With r2SCAN+rVV10, we obtain for the reaction MoOCl3* + H2 → MoHOCl2* + HCl on hydroxylated monoclinic ZrO₂(1̄11) (4.5 bridging OH per nm²) bearing the product of O-H* + MoOCl₄ → O-MoOCl₃* + HCl (slab cell with a surface area of 1.33 nm²) a H–Cl separation at the saddle point for the bond that forms of 1.40 Å, a Mo–H separation at the saddle point for the bond that forms of 1.77 Å, a H-H distance at the transition state, for a bond that the reaction breaks of 1.17 Å, a dTS(Mo–Cl) of the bond cleaved in the reaction of 2.94 Å, a lower bound on the magnitude of the imaginary vibrational frequency at the transition state of 66 1/cm and a zero-point vibrational energy (ZPVE) correction to the transition-state energy vs separated reactants of 0.10 eV.